DFT results

When C10H15Cl [P-1] is calculated with r2SCAN with spin–orbit coupling, the spin-orbit-induced spin splitting in the valence band is 0.00 meV, the valence-band spin-splitting strength αv is 0.00 eV Å, the conduction-electron spin splitting is 0.00 meV and the conduction-band spin-splitting coefficient α is 0.00 eV Å.
When K₂NaYCl₆ [P2₁/c] is calculated with r2SCAN with spin–orbit coupling, the spin-orbit-induced spin splitting in the valence band is 0.00 meV, the valence-band spin-splitting strength αv is 0.00 eV Å, the conduction-electron spin splitting is 0.00 meV and the conduction-band spin-splitting coefficient α is 0.00 eV Å.
We ran r2SCAN with spin–orbit coupling on C₁₆H₁₆Se₂ [P2₁/c] and found that its spin-orbit-induced spin splitting in the valence band is 0.00 meV, its valence-band spin-splitting strength αv is 0.00 eV Å, its conduction-electron spin splitting is 0.00 meV and its conduction-band spin-splitting coefficient α is 0.00 eV Å.
When SrHfSi₂O₇ [C2] is calculated with r2SCAN with spin–orbit coupling, the spin-orbit-induced spin splitting in the valence band is 0.00 meV and the conduction-electron spin splitting is 0.00 meV.
We ran r2SCAN with spin–orbit coupling on C₁₂H₁₉NO₂ [Cc] and found that its spin-orbit-induced spin splitting in the valence band is 0.00 meV and its conduction-electron spin splitting is 0.00 meV.
When CoScO₃ perovskite is calculated with r2SCAN with spin–orbit coupling, the spin-orbit-induced spin splitting in the valence band is 0.00 meV, the valence-band spin-splitting strength αv is 0.00 eV Å, the conduction-electron spin splitting is 0.00 meV and the conduction-band spin-splitting coefficient α is 0.00 eV Å.
When BiClF₈ [P1̄] is calculated with r2SCAN with spin–orbit coupling, the spin-orbit-induced spin splitting in the valence band is 0.00 meV, the valence-band spin-splitting strength αv is 0.00 eV Å, the conduction-electron spin splitting is 0.00 meV and the conduction-band spin-splitting coefficient α is 0.00 eV Å.
When InSnBr₂Cl [Imm2] is calculated with r2SCAN with spin–orbit coupling, the spin-orbit-induced spin splitting in the valence band is 5 meV, the valence-band spin-splitting strength αv is 0.19 eV Å, the conduction-electron spin splitting is 120 meV and the conduction-band spin-splitting coefficient α is 0.60 eV Å.
When IrI₄ [C2/m] is calculated with r2SCAN with spin–orbit coupling, the spin-orbit-induced spin splitting in the valence band is 0.00 meV, the valence-band spin-splitting strength αv is 0.00 eV Å, the conduction-electron spin splitting is 0.00 meV and the conduction-band spin-splitting coefficient α is 0.00 eV Å.
When YAgS₂ [Pnma] is calculated with r2SCAN with spin–orbit coupling, the spin-orbit-induced spin splitting in the valence band is 0.00 meV, the valence-band spin-splitting strength αv is 0.00 eV Å, the conduction-electron spin splitting is 0.00 meV and the conduction-band spin-splitting coefficient α is 0.00 eV Å.
When C₉H₁₁NO₅S [P2₁] is calculated with r2SCAN with spin–orbit coupling, the spin-orbit-induced spin splitting in the valence band is 0.00 meV and the conduction-electron spin splitting is 0.00 meV.
We ran r2SCAN with spin–orbit coupling on Cs₂KNa₂ReO₆ [C2/m] and found that its spin-orbit-induced spin splitting in the valence band is 0.00 meV, its valence-band spin-splitting strength αv is 0.00 eV Å, its conduction-electron spin splitting is 0.00 meV and its conduction-band spin-splitting coefficient α is 0.00 eV Å.